Simulation summary

* Fe3CuSb12 in R-3: r2SCAN magnetization M 0.0 μ_B/atom